Simulation summary

With transition-state theory on r2SCAN+rVV10, we obtain for the reaction O-SiMe(OMe)2* + H2O → O-SiMe(OH)(OMe)* + MeOH (co-reactant's ligand exchange; following O-H* + SiMe(OMe)3 → O-SiMe(OMe)2* + MeOH; the grafted Si is bonded to one O of the surface) on amorphous SiO2 with 4.1 OH groups per square nanometer (1.45 nm² slab cell) (remark: this method missed its lab check on barriers; one patch of a glass that a learned potential made) a base-10 logarithm of the per-site rate (s⁻¹, per free site) of barrier crossing from the gas at 1 Torr and 100 °C of -6.1, a base-10 logarithm of the per-site rate (s⁻¹, per free site) of barrier crossing from the gas at 1 Torr and 200 °C of -4.6, a base-10 logarithm of the per-site rate (s⁻¹, per free site) of barrier crossing from the gas at 1 Torr and 300 °C of -3.7, a base-10 logarithm of the per-site rate (s⁻¹, per free site) of barrier crossing from the gas at 1 Torr and 400 °C of -3.0, a log10 k_ads→TS (k in s⁻¹) at 100 °C of -2.0 and a log10 k_ads→TS (k in s⁻¹) at 200 °C of 0.8.